DFT results

When CuMg30ZnO32 (P4/mmm) is calculated with r²SCAN, the electron DOS mass m_de is 11 m_0, the CB effective density of states at 300 K is 9e+20 cm^-3, the energy separation to the next conduction band of the same spin is 3.04 eV, the energy separation to the opposite-spin conduction band minimum is 3.05 eV, the effective mass of holes is 45 m_0 and the density of states effective mass of holes is 7.7 m_0.
When ordered Ba0.8Ca0.2S (R-3m) is calculated with r2SCAN+rVV10, the electron DOS mass m_de is 1.1 m_0, the CB effective density of states at 300 K is 2.9e+19 cm^-3, the energy separation to the next conduction band is 0.48 eV, the effective mass of holes is 1.6 m_0, the density of states effective mass of holes is 1.6 m_0 and the valence-band effective DOS at 300 K is 5.2e+19 cm^-3.
When RbKZrO3 (C2/c) is calculated with r²SCAN, the electron DOS mass m_de is 0.50 m_0, the CB effective density of states at 300 K is 8.9e+18 cm^-3, the energy separation to the next conduction band is 1.32 eV, the effective mass of holes is 3.7 m_0, the density of states effective mass of holes is 6.5 m_0 and the valence-band effective DOS at 300 K is 4.1e+20 cm^-3.
We ran r2SCAN+rVV10 on C11H20Cl3NO3 (P21) and found that its electron DOS mass m_de is 17 m_0, its CB effective density of states at 300 K is 1.8e+21 cm^-3, its energy separation to the next conduction band is 0.00 eV, its effective mass of holes is 7.9 m_0, its density of states effective mass of holes is 13 m_0 and its valence-band effective DOS at 300 K is 1.2e+21 cm^-3.
When C6H4BrNO (P21/c) is calculated with r2SCAN+rVV10, the electron DOS mass m_de is 9.5 m_0, the CB effective density of states at 300 K is 7.3e+20 cm^-3, the energy separation to the next conduction band is 0.00 eV, the effective mass of holes is 18 m_0, the density of states effective mass of holes is 19 m_0 and the valence-band effective DOS at 300 K is 2.1e+21 cm^-3.
When CsCdMnCl5 (C2/c) is calculated with r2SCAN+U+rVV10, the electron DOS mass m_de is 0.60 m_0, the CB effective density of states at 300 K is 1.2e+19 cm^-3, the energy separation to the next conduction band of the same spin is 0.45 eV, the effective mass of holes is 3.3 m_0, the density of states effective mass of holes is 3.9 m_0 and the valence-band effective DOS at 300 K is 1.9e+20 cm^-3.
When K2CaMnI6 (R-3) is calculated with r2SCAN+U+rVV10, the electron DOS mass m_de is 3.4 m_0, the CB effective density of states at 300 K is 1.6e+20 cm^-3, the energy separation to the next conduction band of the same spin is 0.01 eV, the effective mass of holes is 2.5 m_0, the density of states effective mass of holes is 7.6 m_0 and the valence-band effective DOS at 300 K is 5.2e+20 cm^-3.
When Ag2CdSiSe3S (Cm) is calculated with r2SCAN+rVV10, the electron DOS mass m_de is 0.15 m_0, the CB effective density of states at 300 K is 1.5e+18 cm^-3, the energy separation to the next conduction band is 1.58 eV, the effective mass of holes is 0.88 m_0, the density of states effective mass of holes is 1.5 m_0 and the valence-band effective DOS at 300 K is 4.6e+19 cm^-3.
When Tl2Zn3RhF12 (C2/m) is calculated with r²SCAN, the electron DOS mass m_de is 5.3 m_0, the CB effective density of states at 300 K is 3.1e+20 cm^-3, the energy separation to the next conduction band of the same spin is 2.37 eV, the energy separation to the opposite-spin conduction band minimum is 2.28 eV, the effective mass of holes is 1.5 m_0 and the density of states effective mass of holes is 3.3 m_0.
When SrCrF5 (C2/c) is calculated with r2SCAN+U, the electron DOS mass m_de is 7.2 m_0, the CB effective density of states at 300 K is 4.9e+20 cm^-3, the energy separation to the next conduction band of the same spin is 0.91 eV, the effective mass of holes is 30 m_0, the density of states effective mass of holes is 20 m_0 and the valence-band effective DOS at 300 K is 2.2e+21 cm^-3.
When AgNbMoO6 (P-31c) is calculated with r²SCAN, the electron DOS mass m_de is 3.0 m_0, the CB effective density of states at 300 K is 1.3e+20 cm^-3, the energy separation to the next conduction band is 0.01 eV, the effective mass of holes is 1.1 m_0, the density of states effective mass of holes is 2.6 m_0 and the valence-band effective DOS at 300 K is 1e+20 cm^-3.
We ran r²SCAN on NaCaTaO4 (Cmcm) and found that its electron DOS mass m_de is 0.54 m_0, its CB effective density of states at 300 K is 1e+19 cm^-3, its energy separation to the next conduction band is 1.23 eV, its effective mass of holes is 2.4 m_0, its density of states effective mass of holes is 3.9 m_0 and its valence-band effective DOS at 300 K is 1.9e+20 cm^-3.